Simulation summary

At the AM05 level, the Co-Fe-Cu compound CoFe3Cu (No. 10) (remark: doubtful: it includes the strain energy of another functional's geometry) shows a mixing energy relative to CoCu4 and CoFe4 in the R-3m structure of 57.44 meV atom⁻¹.

According to GGA-PBEsol, the Co-Fe-Cu compound CoFe2Cu2 (No. 10) (remark: doubtful: the cell and its end members may not have kept one structure) has a mixing energy relative to CoCu4 and CoFe4 in the R-3m structure of 77.6 meV atom⁻¹.